Q: What does HSE give for Hg3ZnSe2Te2 (Pmm2)?
A: The theoretical band gap is 0.30 eV.

Task: estimate the optB88-vdW result for InSn (P4/mmm) (under an applied pressure of 1 GPa).
Answer: theoretical band gap 0.00 eV
Experiment gives InSn (phase not stated) at ambient pressure a band gap of 0 eV (a metal, no gap).

Q: What does AM05 give for LiSrP (P-6m2) (-1.2% (11-20) biaxial strain)?
A: The theoretical band gap is 0.66 eV.

Task: estimate the optB86b-vdW result for BaLuAgSe3 (Cmcm).
Answer: theoretical band gap 1.30 eV

Q: What does rSCAN give for ZrTiSi (Ima2)?
A: The theoretical band gap is 0.00 eV.

Task: estimate the evGW0@PBEsol result for wurtzite MgSe (P63mc) (+1% biaxial strain in the (0001) plane).
Answer: theoretical band gap 4.23 eV
Measurements on unstrained MgSe (zincblende, F-43m) find a band gap of 4.0 eV.

Q: What does HSE give for CdHg2Te3 (P3m1)?
A: The theoretical band gap is 0.31 eV.

Q: What does GGA-PBEsol give for NaTlZnS2 (C2/m) (in the unit cell of NaTlCdS2)?
A: The theoretical band gap is 1.17 eV.

Q: What does r²SCAN give for CdZnPb2As4 (I-4) (in the unit cell of MgZnPb2As4)?
A: The theoretical band gap is 0.00 eV.

Task: estimate the r²SCAN result for Hf5Au (Cmmm).
Answer: theoretical band gap 0.00 eV

Task: estimate the DSH result for Al3PAs2 (P3m1).
Answer: theoretical band gap 2.21 eV

Task: estimate the r2SCAN+D3(BJ)-ATM result for Ba3SrTa2Se9 (P-3m1).
Answer: theoretical band gap 0.47 eV

Q: What does HSE give for Hg2Zn3Se4Te (R3m)?
A: The theoretical band gap is 0.66 eV.

Task: estimate the HISS+SOC result for LuAgZn2 (R-3m) (on the lattice of LaAgZn2).
Answer: theoretical band gap 0.00 eV

Task: estimate the HSE result for Mg6AgSn (P4/mmm).
Answer: theoretical band gap 0.00 eV

Task: estimate the HSE result for CaAl2C2 (P-3m1).
Answer: theoretical band gap 1.60 eV

Task: estimate the HSE result for SnSi3 (Pmmn).
Answer: theoretical band gap 0.82 eV

Task: estimate the SG4 result for GaAlAsSb (Pmm2) (-2.4% (001) biaxial strain) (remark: doubtful: the gap is so narrow that the bands may be crossed or inverted).
Answer: theoretical band gap 0.04 eV

Q: What does HSE give for HgZn2S3 (Imm2)?
A: The theoretical band gap is 2.14 eV.

Q: What does HSE give for Bi2O2Se (I4/mmm) (+3.6% [100]/[001] shear strain)?
A: The theoretical band gap is 1.13 eV.

Task: estimate the evGW0@r2SCAN result for Cs2CdZnF6 (Fm-3m).
Answer: theoretical band gap 7.28 eV

Q: What does DFT-LDA give for MgZn3Ge2O8 (Cm)?
A: The theoretical band gap is 1.76 eV.

Task: estimate the GGA-PBEsol result for Ca4Pd4LiZn (C2/m).
Answer: theoretical band gap 0.00 eV

Task: estimate the SOGGA11 result for InAl2B2N5 (Imm2) ([001] axis strained uniaxially by +3%).
Answer: theoretical band gap 1.89 eV